Computed values

formula & symmetry & theory & remark & excess enthalpy over a mechanical mixture of I-4m2 ZrTaCoSi2 and I-4m2 ZrTaIrSi2 [meV/atom] \\
\hline
Zr2Ta2CoIrSi4 & C222 & MACE-MPA-0 (machine-learned potential) & doubtful: the cell and its end members may not have kept one structure & 0.704 \\